Simulation summary

r2SCAN+rVV10 gives a (131) slab of Cs2NiTe2 (Cmmm, No. 65) (spin-unpolarized) a specific surface energy of 0.4 J m⁻².
DFT (r2SCAN) gives a (10-11) slab of Mo2F (P-3m1, No. 164) (remark: perhaps lowered by a distortion) a specific surface energy of 0.6 J m⁻².
DFT (r2SCAN) gives a (203) slab of Ge4Si5O18 (C2, No. 5) a specific surface energy of 1.1 J m⁻².
r2SCAN+rVV10 predicts that the (201) surface of BeCN2 (Cc) (remark: perhaps lowered by a distortion) has a specific surface energy of 1.9 J m⁻².
DFT (r2SCAN) predicts that the (2-1-11) surface of ScGa3S6 (P31) (remark: perhaps lowered by a distortion) has a specific surface energy of 0.5 J m⁻².
DFT (r2SCAN) gives a (001) slab of MgCo2O4 (P4122, No. 91) (remark: may be polar) a specific surface energy of 1.5 J m⁻².
DFT (r2SCAN) predicts that a (001) slab of SmAc3Be4O10 (P1, No. 1) has a specific surface energy of 1.2 J m⁻².
r2SCAN+rVV10 predicts that a (0001) slab of SbTe5 (R-3m, No. 166) has a specific surface energy of 0.2 J m⁻².
r2SCAN+rVV10 predicts that the (10-3) surface of Sn8Si4TeSe5S10 (P1) (remark: perhaps lowered by a distortion) has a specific surface energy of 0.3 J m⁻².
DFT (r2SCAN) predicts that a (12-30) slab of phenacite-type Ge3N4 has a specific surface energy of 2.0 J m⁻².
r2SCAN+rVV10 predicts that a (001) slab of YBeSi2 (Cmcm, No. 63) has a specific surface energy of 0.9 J m⁻².
DFT (r2SCAN) predicts that a (100) slab of ScSbS3 (Pna21, No. 33) has a specific surface energy of 0.4 J m⁻².
DFT (r2SCAN) predicts that the (100) surface of YMnFe4 (F-43m) has a specific surface energy of 1.7 J m⁻².
DFT (r2SCAN) gives the (331) surface of ScHfPd6 (Fm-3m) a specific surface energy of 2.0 J m⁻².
r2SCAN+rVV10 gives a (0001) slab of Bi2VTe4 (R-3m, No. 166) a specific surface energy of 0.1 J m⁻².
DFT (r2SCAN) gives a (111) slab of diamond cubic Si (Fd-3m, No. 227) a specific surface energy of 1.8 J m⁻². Experiment gives the (111) surface of Si (Fd-3m) a surface energy of 1.24 J/m² (single crystal, (111) face, low temperature, cleavage).